Calculated properties

We ran HISS on low-density amorphous InGaZnO₄ (mass density 4.75 g/cm³) containing an H_i defect (168-atom sample no. 8, Fermi level at the conduction band minimum, against ½H2) (remark: a learned potential made the glass; the activation energy is too high, to judge by measurements) and found that its ΔEf(min) + ΔEm(long-range) for charge state +1 is 0.83 eV.

When H_i in a-In-Ga-Zn-O (In:Ga:Zn = 2:1:2) (161-atom sample no. 2, Fermi level at the conduction band minimum, against ½H2) is calculated with DFT-r2SCAN (remark: a learned potential made the glass; the activation energy is too high, to judge by measurements), the ΔEf(min) + ΔEm(long-range) for charge state +1 is -0.03 eV.

We ran HSE06 (relaxed in HSE06) on interstitial H in amorphous In-Si oxide (In:Si = 14:1) (152-atom sample no. 4, Fermi level at the conduction band minimum, against ½H2) (remark: a learned potential made the glass; the activation energy is too high, to judge by measurements on In-Ga-Zn oxides) and found that its ΔEf(min) + ΔEm(long-range) for charge state +1 is -0.22 eV.

When interstitial H in amorphous In-Zn oxide (In:Zn = 1:5) (150-atom sample no. 6, Fermi level at the conduction band minimum, against ½H2) is calculated with HISS (remark: a learned potential made the glass; the activation energy is too high, to judge by measurements), the ΔEf(min) + ΔEm(long-range) for charge state +1 is 0.33 eV.